Simulation summary

Within DFT-PBE, Sn3GeF8 in C2 is found to have a mean electron effective mass of 0.71 electron masses.